Calculated properties

## Ba2CaBi2 in Cmc21, No. 36, temperature: 300
Boltzmann equation in PET-MAD, on a structure that the potential relaxed and DFT didn't results
mean lattice thermal conductivity at 300 K by the Boltzmann equation in a learned potential: 1.01 W/(m K)
lattice thermal conductivity in its best direction at 300 K by the Boltzmann equation in a learned potential: 1.26 W/(m K)
lattice thermal conductivity in its worst direction at 300 K by the Boltzmann equation in a learned potential: 0.84 W/(m K)
ratio of the best direction's lattice thermal conductivity to the worst's at 300 K by the Boltzmann equation in a learned potential: 1.49
mean lattice thermal conductivity with one isotope of each element at 300 K by the Boltzmann equation in a learned potential: 1.02 W/(m K)
mean width of the phonons, as a share of their frequency, at 300 K by the Boltzmann equation in a learned potential: 1.56 %

## MgNiO2 in P4/nmm, temperature: 300
Boltzmann equation in PET-OMat, on a structure that the potential relaxed and DFT didn't results
mean lattice thermal conductivity at 300 K by the Boltzmann equation in a learned potential: 25.57 W/(m K)
lattice thermal conductivity in its best direction at 300 K by the Boltzmann equation in a learned potential: 27.03 W/(m K)
lattice thermal conductivity in its worst direction at 300 K by the Boltzmann equation in a learned potential: 22.65 W/(m K)
ratio of the best direction's lattice thermal conductivity to the worst's at 300 K by the Boltzmann equation in a learned potential: 1.19
mean lattice thermal conductivity with one isotope of each element at 300 K by the Boltzmann equation in a learned potential: 26.45 W/(m K)
mean width of the phonons, as a share of their frequency, at 300 K by the Boltzmann equation in a learned potential: 1.40 %

## CaO in P-6m2, No. 187, temperature: 300
Boltzmann equation in PET-MAD, on a structure that the potential relaxed and DFT didn't results
mean lattice thermal conductivity at 300 K by the Boltzmann equation in a learned potential: 11.31 W/(m K)
lattice thermal conductivity in its best direction at 300 K by the Boltzmann equation in a learned potential: 12.77 W/(m K)
lattice thermal conductivity in its worst direction at 300 K by the Boltzmann equation in a learned potential: 8.38 W/(m K)
ratio of the best direction's lattice thermal conductivity to the worst's at 300 K by the Boltzmann equation in a learned potential: 1.52
mean lattice thermal conductivity with one isotope of each element at 300 K by the Boltzmann equation in a learned potential: 11.58 W/(m K)
mean width of the phonons, as a share of their frequency, at 300 K by the Boltzmann equation in a learned potential: 1.81 %
expt.: CaO (Fm-3m): thermal conductivity 13.9 W/(m K) (ceramic, pore-free)

## TiGeO4 in I-4m2, temperature: 300, grain: 20
Boltzmann equation in PET-MAD, on a structure that the potential relaxed and DFT didn't results
mean lattice thermal conductivity at 300 K by the Boltzmann equation in a learned potential: 18.63 W/(m K)
lattice thermal conductivity in its best direction at 300 K by the Boltzmann equation in a learned potential: 19.66 W/(m K)
lattice thermal conductivity in its worst direction at 300 K by the Boltzmann equation in a learned potential: 16.58 W/(m K)
ratio of the best direction's lattice thermal conductivity to the worst's at 300 K by the Boltzmann equation in a learned potential: 1.19
mean lattice thermal conductivity with one isotope of each element at 300 K by the Boltzmann equation in a learned potential: 18.91 W/(m K)
mean width of the phonons, as a share of their frequency, at 300 K by the Boltzmann equation in a learned potential: 1.64 %

## LiYF4 in P4/nbm, temperature: 300
Boltzmann equation in PET-MAD, on a structure that the potential relaxed and DFT didn't results
mean lattice thermal conductivity at 300 K by the Boltzmann equation in a learned potential: 7.61 W/(m K)
lattice thermal conductivity in its best direction at 300 K by the Boltzmann equation in a learned potential: 9.16 W/(m K)
lattice thermal conductivity in its worst direction at 300 K by the Boltzmann equation in a learned potential: 4.51 W/(m K)
ratio of the best direction's lattice thermal conductivity to the worst's at 300 K by the Boltzmann equation in a learned potential: 2.03
mean lattice thermal conductivity with one isotope of each element at 300 K by the Boltzmann equation in a learned potential: 7.65 W/(m K)
mean width of the phonons, as a share of their frequency, at 300 K by the Boltzmann equation in a learned potential: 2.60 %
expt.: LiYF4 (scheelite, I41/a): thermal conductivity 6 W/(m K) (300 K)

## AgGa3As2Se2 in P-4m2, temperature: 300, grain: 50
Boltzmann equation in PET-MAD, on a structure that the potential relaxed and DFT didn't results
mean lattice thermal conductivity at 300 K by the Boltzmann equation in a learned potential: 2.94 W/(m K)
mean lattice thermal conductivity with one isotope of each element at 300 K by the Boltzmann equation in a learned potential: 2.97 W/(m K)
mean width of the phonons, as a share of their frequency, at 300 K by the Boltzmann equation in a learned potential: 2.19 %
share of the lattice thermal conductivity that is tunnelling between modes at 300 K by the Boltzmann equation in a learned potential: 3.72 %
share of the heat-carrying phonons' scattering that is by four-phonon collisions at 300 K by the Boltzmann equation in a learned potential: 16.9 %
free path beyond which half of the heat is carried at 300 K by the Boltzmann equation in a learned potential: 18.8 nm

## EuTa2WS6 in P-62m, No. 189, temperature: 300
Boltzmann equation in PET-OMat, on a structure that the potential relaxed and DFT didn't results
mean lattice thermal conductivity at 300 K by the Boltzmann equation in a learned potential: 11.04 W/(m K)
lattice thermal conductivity in its best direction at 300 K by the Boltzmann equation in a learned potential: 14.61 W/(m K)
lattice thermal conductivity in its worst direction at 300 K by the Boltzmann equation in a learned potential: 3.91 W/(m K)
ratio of the best direction's lattice thermal conductivity to the worst's at 300 K by the Boltzmann equation in a learned potential: 3.74
mean lattice thermal conductivity with one isotope of each element at 300 K by the Boltzmann equation in a learned potential: 11.42 W/(m K)
mean width of the phonons, as a share of their frequency, at 300 K by the Boltzmann equation in a learned potential: 0.34 %

## NiPd4O5 in P-1, temperature: 300
Boltzmann equation in PET-OMat, on a structure that the potential relaxed and DFT didn't results
mean lattice thermal conductivity at 300 K by the Boltzmann equation in a learned potential: 39.92 W/(m K)
lattice thermal conductivity in its best direction at 300 K by the Boltzmann equation in a learned potential: 44.23 W/(m K)
lattice thermal conductivity in its worst direction at 300 K by the Boltzmann equation in a learned potential: 36.38 W/(m K)
ratio of the best direction's lattice thermal conductivity to the worst's at 300 K by the Boltzmann equation in a learned potential: 1.22
mean lattice thermal conductivity with one isotope of each element at 300 K by the Boltzmann equation in a learned potential: 43.65 W/(m K)
mean width of the phonons, as a share of their frequency, at 300 K by the Boltzmann equation in a learned potential: 0.45 %